| formula | symmetry | case | functional | surface energy γ [J/m^2] |
|---|---|---|---|---|
| ThIr3B2 | P6/mmm, no. 191 | (11-21) slab | GGA-PBE | 1.82 |
| Mg2PoTe | R-3m, no. 166 | (10-17) slab | r²SCAN+rVV10 | 0.43 |